At the r²SCAN level, the (100) surface of cubic Y-Fe-Ni-Bi compound Y8FeNi7Bi8 [#216] shows a specific surface energy of 1.15 J/m². According to r²SCAN, the (100) surface of Mg2Rh5SiB2 [P4/mbm] has a specific surface energy of 2.15 J/m². According to r²SCAN, the (11-21) surface of Ba3Si6O12N2 [P-3] has a specific surface energy of 0.98 J/m². According to r2SCAN+rVV10, the (40-1) surface of monoclinic Cu2ZrTe3 (copper zirconium telluride) [#12] has a specific surface energy of 0.40 J/m². At the r²SCAN level, the (21-30) surface of hexagonal Mg-Zn-Sn compound MgZnSn [#186] shows a specific surface energy of 0.69 J/m². At the r2SCAN+rVV10 level, the (311) surface of monoclinic Sc5S2 (scandium sulfide) [#15] shows a specific surface energy of 1.33 J/m². According to PBEsol, the (1-11) surface of triclinic Zr7N8 (zirconium nitride) [#2] has a specific surface energy of 1.68 J/m². According to PBEsol, the (110) surface of orthorhombic Y-Cu-In compound Y12Cu5In [#71] has a specific surface energy of 1.19 J/m². According to r²SCAN, the (10-14) surface of trigonal Sc2Zr3N4 (scandium zirconium nitride) [#164] has a specific surface energy of 1.63 J/m². According to r²SCAN, the (112) surface of tetragonal Li2ZnSiTe4 [#121] has a specific surface energy of 0.35 J/m². At the r²SCAN level, the (112) surface of orthorhombic TaGe (tantalum germanide) [#63] shows a specific surface energy of 0.83 J/m². At the r²SCAN level, the (01-18) surface of Sc2HfN2 [R-3m] shows a specific surface energy of 1.52 J/m². At the r2SCAN+rVV10 level, the (102) surface of tetragonal LaNiSb2 (lanthanum nickel antimonide) [#129] (no spin) shows a specific surface energy of 0.94 J/m². According to r2SCAN+rVV10, the (221) surface of Ti2MoIr [Fm-3m] has a specific surface energy of 3.24 J/m². At the r2SCAN+rVV10 level, the (100) surface of orthorhombic Cu2SiS3 [#36] shows a specific surface energy of 0.42 J/m². According to r²SCAN, the (102) surface of chalcopyrite AgGaTe2 has a specific surface energy of 0.31 J/m². At the r²SCAN level, the (20-21) surface of hexagonal Ba-Pt-Au compound BaPt3Au2 [#191] shows a specific surface energy of 1.23 J/m². According to r²SCAN, the (010) surface of Mn2Ni5Ge [Pbam] has a specific surface energy of 1.94 J/m². At the r²SCAN level, the (001) surface of K2MoO4 [C2/m] shows a specific surface energy of 0.25 J/m². At the r2SCAN+rVV10 level, the (210) surface of Zr4TiSiSb2 [I4/mcm] shows a specific surface energy of 1.91 J/m². According to r2SCAN+rVV10, the (001) surface of tetragonal YTiP (yttrium titanium phosphide) [#129] has a specific surface energy of 1.17 J/m². At the r²SCAN level, the (0001) surface of Sm2FeIr3 [R-3m] shows a specific surface energy of 1.92 J/m². According to r²SCAN, the (1-11) surface of Sr8Ga16S31 [P1] has a specific surface energy of 0.47 J/m². According to r²SCAN, the (01-12) surface of Li3Ir2Al3 [R3m] has a specific surface energy of 1.21 J/m².